Calculated properties

intermetallic Ca2Au3InGa4 in #115 by LDA -> density of states within about 0.4 eV of the Fermi level 0.408 states/eV per atom
Cr2AgS4 (chromium silver sulfide) in #141, He_i^0 defect, supercell of 28 atoms by r2SCAN (remark: doubtful: the cell, or its vacuum, may be too small for this result) -> density of states within about 0.4 eV of the Fermi level 0.260 states/eV per atom, spin polarisation near the Fermi level 76.21 %, net spin moment of the cell 22 μB
Ta2WS5Se in #8, Te_S defect (site 3 of 3), 1 out of 20 by HSE06+D3(BJ) -> density of states within about 0.4 eV of the Fermi level 0.329 states/eV per atom
intermetallic NiCu15 in #187, V_Cu^0 defect (site 2 of 5), supercell of 48 atoms by r2SCAN -> density of states within about 0.4 eV of the Fermi level 0.357 states/eV per atom
TaNi3 in P63/mmc, Nb substituting for Ta, 1 in 6 by optB88-vdW -> density of states within about 0.4 eV of the Fermi level 0.534 states/eV per atom
intermetallic WTi2Al3 in #38 by PBEsol -> density of states within about 0.4 eV of the Fermi level 0.736 states/eV per atom
intermetallic V5Au in #65 by r2SCAN -> density of states within about 0.4 eV of the Fermi level 0.957 states/eV per atom
CuGe3As4 in #31, Ga_As defect (site 1 of 3), 1 out of 16 by PBEsol -> density of states within about 0.4 eV of the Fermi level 0.296 states/eV per atom
CsKTaBr4I2 in #119 by r2SCAN -> density of states within about 0.4 eV of the Fermi level 0.737 states/eV per atom
intermetallic TaW5Mo6 in #71, Mo_W^0 defect (site 2 of 3), supercell of 24 atoms by OFR2 -> density of states within about 0.4 eV of the Fermi level 0.492 states/eV per atom
Ni7Ge4 in P-6m2 by MVS -> density of states within about 0.4 eV of the Fermi level 0.531 states/eV per atom
Ga3Al3N5Sb in #156, O_N defect (site 1 of 5), x_O = 20% by N12-SX -> density of states within about 0.4 eV of the Fermi level 0.070 states/eV per atom
Zr2WMoS8 (zirconium tungsten molybdenum sulfide) in #6 by GFN1-xTB (tight binding) -> density of states within about 0.4 eV of the Fermi level 0.514 states/eV per atom
hexagonal palladium monotelluride by r2SCAN-L -> density of states within about 0.4 eV of the Fermi level 0.545 states/eV per atom
intermetallic La2Pd6Zn in #164 by r2SCAN+SOC -> density of states within about 0.4 eV of the Fermi level 0.239 states/eV per atom
Hf6IrSb2 (hafnium iridium antimonide) in #157, V_Hf^0 defect (14-fold site), supercell of 27 atoms by PBEsol -> density of states within about 0.4 eV of the Fermi level 0.687 states/eV per atom
Mg4YAg in Pmma by HSE06 -> density of states within about 0.4 eV of the Fermi level 0.403 states/eV per atom
blue gold (AuIn2), vanadium atom occupying an Au lattice site, 1 out of 8 by LDA -> density of states within about 0.4 eV of the Fermi level 0.451 states/eV per atom, spin polarisation near the Fermi level 3.72 %, net spin moment of the cell 2.192 μB, largest spin moment on one atom 1.804 μB
B4NP2As in #8 by r2SCAN -> density of states within about 0.4 eV of the Fermi level 0.045 states/eV per atom
LaIrCoP2 in I-4m2 by LDA -> density of states within about 0.4 eV of the Fermi level 0.690 states/eV per atom
Au2Ag5Al in Pbam by r2SCAN -> density of states within about 0.4 eV of the Fermi level 0.273 states/eV per atom
intermetallic Hf2ZrPt3Al3 in #38 by MS2 (remark: doubtful: the cells may differ in a second way, such as a distortion that only some of them made, so their differences needn't come from the stated change) -> density of states within about 0.4 eV of the Fermi level 0.584 states/eV per atom
Hf5Si4 (hafnium silicide) in #92, Sn_Si defect (site 1 of 2), 1 out of 16 by r2SCAN -> density of states within about 0.4 eV of the Fermi level 0.479 states/eV per atom
Cu2Al3 in P-3m1, Sn substituting for Cu, 1 in 12 by SCAN -> density of states within about 0.4 eV of the Fermi level 0.280 states/eV per atom
intermetallic AgCuIn4 in #66, V_In^0 defect (site 1 of 2), supercell of 36 atoms by HSE06 (remark: doubtful) -> density of states within about 0.4 eV of the Fermi level 0.312 states/eV per atom
intermetallic MoRu2 in #156, Mn_Mo defect (site 2 of 4), x_Mn = 25% by LDA -> density of states within about 0.4 eV of the Fermi level 0.928 states/eV per atom
Zr2NiGe2 (zirconium nickel germanide) in #12, Co_Ni defect, 1 out of 6 by vdW-DF-C09 -> density of states within about 0.4 eV of the Fermi level 0.538 states/eV per atom
RuCuO4 (ruthenium copper oxide) in #30 by HSE06 -> density of states within about 0.4 eV of the Fermi level 0.321 states/eV per atom
ruthenium monosulfide (RuS), 2D form by vdW-DF3-opt2 -> density of states within about 0.4 eV of the Fermi level 0.318 states/eV per atom
intermetallic Nb6PdGa in #200, Pd_Ga^0 defect, supercell of 32 atoms by r2SCAN+rVV10 -> density of states within about 0.4 eV of the Fermi level 1.066 states/eV per atom
Sr2Pd4Ga3Al in P-4m2 by r2SCAN -> density of states within about 0.4 eV of the Fermi level 0.496 states/eV per atom
Sn4SeS4 in #87 by MS-B86bl -> density of states within about 0.4 eV of the Fermi level 0.382 states/eV per atom